[HSE06 on r2SCAN geometries] InGaZnO₄ in the amorphous state, Ga atom (bonded to 4 O; 2.38 Å from the defect) at interstitial H (charge +1; as a hydroxyl; nearest metals Ga at 2.4 Å, Ga at 2.5 Å, Zn at 2.7 Å, Ga at 3.0 Å and Ga at 3.1 Å) (remark: such values missed their lab check; a learned potential made the glass; the sign means little, as η is near 1): ⁷¹Ga QCC (C_Q) = 17.2 MHz
[HSE06 on r2SCAN geometries] amorphous 4:2:3 indium-gallium-zinc oxide, Ga atom (bonded to 4 O; to 5 O without the defect; 2.19 Å from the defect) at an O vacancy holding two H (charge +2; as one H on metal and a hydroxyl; the missing O was bonded to 2 In and 2 Ga; nearest metals Ga at 1.8 Å, Ga at 2.2 Å, In at 2.4 Å, In at 2.5 Å and Zn at 3.5 Å) (remark: such values missed their lab check; a learned potential made the glass): ⁷¹Ga QCC (C_Q) = 26.2 MHz
[LAK on r2SCAN geometries] amorphous In-Ga-Zn oxide (In:Ga:Zn = 1:4:1), Ga atom (bonded to 5 O; 2.83 Å from the defect) at an O vacancy holding one H (charge -1; as H on metal; the missing O was bonded to 3 Ga; nearest metals Ga at 1.8 Å, Ga at 2.2 Å, Ga at 2.4 Å, Ga at 2.8 Å and Zn at 3.2 Å) (remark: such values missed their lab check; a learned potential made the glass; it may ionize in a larger cell; metals trap two of the electrons, and in HSE06 such forms are almost never as stable as charge +1; the sign means little, as η is near 1): ⁷¹Ga QCC (C_Q) = 16.4 MHz
[HSE06 on r2SCAN geometries] amorphous In-Ga-Zn oxide (In:Ga:Zn = 1:3:2), Ga atom (bonded to 4 O and 1 H; to 5 O without the defect; 1.82 Å from the defect) at an O vacancy holding two H (charge 0; as two H on metals; the missing O was bonded to 1 Ga and 3 Zn; nearest metals Ga at 1.8 Å, Zn at 2.0 Å, Zn at 2.2 Å, Zn at 2.2 Å and Ga at 3.0 Å) (remark: such values missed their lab check; a learned potential made the glass): ⁷¹Ga QCC (C_Q) = 21.0 MHz